First-principles data

HfSn2O6 [P-31m] was studied in r2SCAN, where its ε(0) equals 16.0.

Within HSE06, B19 TiPt [Pmma] (remark: without LO-TO splitting) is found to have a highest phonon wavenumber at q = 0 (without LO–TO splitting) of 262 cm-1.